Computed values

At the GGA-PBEsol level, W2Mo2Ir3Pt in Cmm2 shows an electronic density of states near the Fermi level (within about 0.2 eV) of 0.527 states/eV per atom, a Voigt–Reuss–Hill shear modulus of 199.3 GPa, a Hill-averaged Young's modulus of 500.9 GPa, a Poisson's ratio (Voigt–Reuss–Hill average) of 0.257, a polycrystalline P-wave velocity of 5.690 km s⁻¹ and a polycrystalline shear wave velocity of 3.254 km s⁻¹. According to HSE, YScCu6 in P4/mmm, No. 123 (at the lattice parameters of YScZn6) has an electronic density of states near the Fermi level (within about 0.2 eV) of 0.499 states/eV per atom.